Simulation summary

Sc₂(CN₂)₃ (space group R3̄c, #167) | r2SCAN | clamped-ion permittivity ε_∞ computed with the r2SCAN functional: 4.36
LiMgIn₃P₄ (space group I222, #23) | r2SCAN | clamped-ion permittivity ε_∞ computed with the r2SCAN functional: 8.69